Computed values

Mo5Si3(110) contact on cubic GeTe(110); r2SCAN+rVV10 with HSE06 band edges (remark: this method failed a lab check: a barrier's change between two metals on one substrate); n-type Schottky barrier height 0.168 eV; p-type Schottky barrier height 0.114 eV
Nb(110) contact on Cs2S3(110); r2SCAN+rVV10 with HSE06 band edges (remark: this method failed a lab check: a barrier's change between two metals on one substrate); n-type Schottky barrier height 1.91 eV; p-type Schottky barrier height 0.506 eV
I41/amd Sn(100) on P-4m2 AlInAs2(100) [zincblende (110)]; r2SCAN+rVV10 with HSE06 band edges (remark: this method failed a lab check: a barrier's change between two metals on one substrate); n-type Schottky barrier height 0.685 eV; p-type Schottky barrier height 0.713 eV
GaSb(110)–Ta interface; r2SCAN with HSE06 band edges (remark: this method failed a lab check: a barrier's change between two contacts on one III–V crystal; this method failed a lab check: a barrier's change between two nitrides or other such compounds on Si or Ge); n-type Schottky barrier height 0.332 eV; p-type Schottky barrier height 0.205 eV
Pb(111)/monolayer TiS3 junction; r2SCAN+rVV10 with HSE06 band edges (remark: this method failed a lab check: a barrier's change between two contacts, against spectra); n-type Schottky barrier height 0.195 eV; p-type Schottky barrier height 0.920 eV
Nb(110) contact on KLaO2(10-14), coincidence cell 3; r2SCAN+rVV10 with HSE06 band edges (remark: this method failed a lab check: a barrier's change between two metals on one substrate); n-type Schottky barrier height 0.843 eV; p-type Schottky barrier height 4.29 eV
P-6m2 NbN(10-10) on R-3m CaCN2(01-12), fit 2; r2SCAN+rVV10 with HSE06 band edges (remark: this method failed a lab check: a barrier's change between two metals on one substrate); n-type Schottky barrier height 3.12 eV; p-type Schottky barrier height 1.74 eV
interface between CuAu(101) and β-gallia-type Al2O3(100); r2SCAN+rVV10 with HSE06 band edges; n-type Schottky barrier height 2.99 eV
InGaP2(001)–Lu3Si5 interface; r2SCAN with HSE06 band edges (remark: this method failed a lab check: a barrier's change between two contacts on one III–V crystal; this method failed a lab check: a barrier's change between two nitrides or other such compounds on Si or Ge); n-type Schottky barrier height 0.551 eV; p-type Schottky barrier height 1.18 eV
Ti5Se4(110) contact on rhombohedral InSe(0001); r2SCAN+rVV10 with HSE06 band edges (remark: this method failed a lab check: a barrier's change between two metals on one substrate); n-type Schottky barrier height -0.340 eV; p-type Schottky barrier height 1.46 eV
interface between NiAl(110) and Al-terminated LiAlO2(101); r2SCAN+rVV10 with HSE06 band edges; n-type Schottky barrier height 2.81 eV
Ta(110) contact on Te(10-10); r2SCAN+rVV10 with HSE06 band edges (remark: this method failed a lab check: a barrier's change between two metals on one substrate); n-type Schottky barrier height 0.423 eV; p-type Schottky barrier height -0.0115 eV
PdCoO2(0001) contact on InVO4(001); r2SCAN+rVV10 with HSE06 band edges (remark: this method failed a lab check: a barrier's change between two metals on one substrate); n-type Schottky barrier height 2.16 eV; p-type Schottky barrier height 2.49 eV
InGaAs2(110)–PtSi interface; r2SCAN with HSE06 band edges (remark: this method failed a lab check: a barrier's change between two contacts on one III–V crystal; this method failed a lab check: a barrier's change between two nitrides or other such compounds on Si or Ge); n-type Schottky barrier height -0.0453 eV; p-type Schottky barrier height 0.564 eV
Imm2 Cu2SnTe3(010) on I-42m Cu2CdGeTe4(103), fit 2; r2SCAN+rVV10 with HSE06 band edges (remark: this method failed a lab check: a barrier's change between two metals on one substrate); n-type Schottky barrier height 0.297 eV; p-type Schottky barrier height 0.228 eV
interface between Bi(0001) and corundum-type Al2O3(11−20); r2SCAN+rVV10 with HSE06 band edges; n-type Schottky barrier height 2.84 eV
ZrTe(10-10) contact on MgSiAs2(101); r2SCAN+rVV10 with HSE06 band edges (remark: this method failed a lab check: a barrier's change between two metals on one substrate); n-type Schottky barrier height 1.22 eV; p-type Schottky barrier height 0.540 eV
LaMg3(100) contact on Ta3N5(110); r2SCAN+rVV10 with HSE06 band edges (remark: this method failed a lab check: a barrier's change between two metals on one substrate); n-type Schottky barrier height 0.236 eV; p-type Schottky barrier height 2.00 eV
Rh on InAlP2(110); r2SCAN with HSE06 band edges (remark: this method failed a lab check: a barrier's change between two contacts on one III–V crystal; this method failed a lab check: a barrier's change between two nitrides or other such compounds on Si or Ge); n-type Schottky barrier height 1.19 eV; p-type Schottky barrier height 1.04 eV
Ru(0001)/monolayer PtSe2 junction; r2SCAN+rVV10 with HSE06 band edges (remark: this method failed a lab check: a barrier's change between two contacts, against spectra); n-type Schottky barrier height 1.14 eV; p-type Schottky barrier height 0.606 eV
δ-NbN(100) contact on ThO2(110); r2SCAN+rVV10 with HSE06 band edges (remark: this method failed a lab check: a barrier's change between two metals on one substrate); n-type Schottky barrier height 1.84 eV; p-type Schottky barrier height 4.19 eV
CdS(10-10)–CoSi interface; r2SCAN with HSE06 band edges (remark: this method failed a lab check: a barrier's change between two contacts on one III–V crystal; this method failed a lab check: a barrier's change between two nitrides or other such compounds on Si or Ge); n-type Schottky barrier height 0.450 eV; p-type Schottky barrier height 1.71 eV
Cu(100) contact on SrS2(112); r2SCAN+rVV10 with HSE06 band edges (remark: this method failed a lab check: a barrier's change between two metals on one substrate); n-type Schottky barrier height 1.35 eV; p-type Schottky barrier height 1.02 eV
PrH2(111) contact on Ga7Te10(01-12); r2SCAN+rVV10 with HSE06 band edges (remark: this method failed a lab check: a barrier's change between two metals on one substrate; 4f levels left out); n-type Schottky barrier height 0.532 eV; p-type Schottky barrier height 0.956 eV